Calculated properties

Mn3Cr2Ge3O12 (space group Ia-3d)
functional: r²SCAN+U, Reuss's bound at 300 K
Reuss bound on the bulk modulus at T = 300 K calculated with r²SCAN+U: 143.2 GPa

CaCrO3 (space group Pnma, #62)
functional: r²SCAN+U, Reuss's bound at 300 K
Reuss bound on the bulk modulus at T = 300 K calculated with r²SCAN+U: 185.7 GPa
observed: bulk modulus 189 GPa (perovskite, 298 K, high-pressure x-ray diffraction)